First-principles data

CuIn4AlSe8 in P-42m by r²SCAN+rVV10 => m_e* 0.15 m_0
ThIn2Br6 in C2/c, no. 15 by r²SCAN+rVV10 => m_e* 2.10 m_0
C16H15N3S2 in P-1, no. 2 by r²SCAN+rVV10 => m_e* 4.70 m_0
ZnHgS2 in Cm, no. 8 by DFT-r2SCAN => m_e* 0.13 m_0
Y2SrSi3O10 in P-1, no. 2 by DFT-r2SCAN => m_e* 0.52 m_0
Ca2ScNbO6 in C2/m by DFT-r2SCAN => m_e* 0.90 m_0
C7H5N3OS in P21/c by r²SCAN+rVV10 => m_e* 4.50 m_0
Ga7AlAs8 in F-43m by DFT-r2SCAN => m_e* 0.07 m_0
(H3O)Ga(H5O2)F5·2H2O in Pc, no. 7 by r²SCAN+rVV10 => m_e* 0.56 m_0
Ge(NH2)2F2 in C2/m by r²SCAN+rVV10 => m_e* 0.42 m_0
Mn5Cr(PO4)6 in P1 by r²SCAN+U => m_e* 1.20 m_0
ReCaBaN3 in P6_3/mmc, no. 194 by DFT-r2SCAN => m_e* 2.20 m_0
CoLiNa2F6 in I4/m, no. 87 by r²SCAN+U => m_e* 7.70 m_0
AlTiTaO6 in P42nm by DFT-r2SCAN => m_e* 1.70 m_0
Ho2Te3 in Fddd, no. 70 by r²SCAN+rVV10 => m_e* 0.32 m_0
RbNiC2N2Br in I4/mmm, no. 139 by DFT-r2SCAN => m_e* 6.00 m_0
TcY3Na3O8 in R-3m, no. 166 by DFT-r2SCAN => m_e* 4.60 m_0
La2Cl3 in C2/m, no. 12 by r²SCAN+rVV10 => m_e* 2.40 m_0
stannite SnFeCu2S4 by DFT-r2SCAN => m_e* 1.00 m_0
KHgHF6 in P-1, no. 2 by DFT-r2SCAN => m_e* 6.30 m_0
C2H10Cl2N2O in P2_1/c, no. 14 by r²SCAN+rVV10 => m_e* 1.50 m_0
ThRb2O3 in C2/m, no. 12 by DFT-r2SCAN => m_e* 0.50 m_0
Tb3Li4SbS8 in R-3m, no. 166 by DFT-r2SCAN => m_e* 0.59 m_0
YO in Pmmn, no. 59 by DFT-r2SCAN => m_e* 3.20 m_0
MnLi2F6 in P-3m1, no. 164 by r²SCAN+U => m_e* 42.00 m_0
YTlCs2F6 in Fm-3m, no. 225 by DFT-r2SCAN => m_e* 0.85 m_0
SiH4Se in Amm2 by r²SCAN+rVV10 => m_e* 0.34 m_0
CdRbCsF4 in I4mm, no. 107 by DFT-r2SCAN => m_e* 0.51 m_0
RbYO2 in R-3m by DFT-r2SCAN => m_e* 0.60 m_0
BaZn3In2O7 in P63mc by DFT-r2SCAN => m_e* 0.23 m_0
C11H10Cl2N2NiO in P-1 by r²SCAN+rVV10 => m_e* 14.00 m_0
Pb4LiK2Rb in Cmcm, no. 63 by DFT-r2SCAN => m_e* 0.29 m_0